Calculated properties

Within DFT-PBEsol, Yb-substituted polar orthorhombic ZrO2 with Yb on 12.5% of cation sites and 3.12% of the O sites vacant to compensate it (cell and ions relaxed to zero stress, single Zr28Yb4O62 SQS cell, single-domain state, 1 along the long axis, 3 along P measured from the fluorite phase) (remark: not checked against measurements) is found to have an e31 piezoelectric coefficient of 0.47 C m⁻², an e32 piezoelectric coefficient of -1.15 C m⁻², an e15 piezoelectric coefficient of 0.03 C m⁻² and an e24 piezoelectric coefficient of 1.05 C m⁻².